| formula | case | theory | remark | decimal log of the ratio of uptake rates on TiN(100) and on SiO₂ at 150 °C | decimal log of the ratio of uptake rates on TiN(100) and on SiO₂ at 250 °C |
|---|---|---|---|---|---|
| bare TiN(100) versus amorphous SiO₂ with 4.1 OH per nm² | initial uptake of trihydrido(trimethylamine)aluminium with no inhibitor, precursor at 10 Pa | transition-state theory on rev-vdW-DF2//r²SCAN+rVV10 (no better than guessing on published processes) | this method missed its lab check on sticking probabilities; first steps on ideal surfaces, not a film's selectivity; one patch of a glass that a learned potential made; the slab has a lower form; this approach missed its lab check on selectivity; uptake on TiN(100) may be too high | 0.0 | -0.1 |